Calculations on the reaction Ru(tmm)(CO)3 → C7H5O3Ru* + H* (by C-H scission; Ru(tmm)(CO)3 = tricarbonyl(trimethylenemethane)ruthenium) at a full inhibitor layer of butanethiol (bound by BuSH → C4H9S* + ½ H2; 5.4 per nm²), less one molecule per cell, on clean Pt(111) surface (cell footprint 1.67 nm²) with r2SCAN+rVV10 (remark: an unconfirmed saddle) yield a Bader charge of the reacting Pt atom at the transition state of 0.11 e, a Bader charge of the reacting C atom at the transition state of -0.21 e and a Bader charge of the reacting H atom at the transition state of 0.12 e.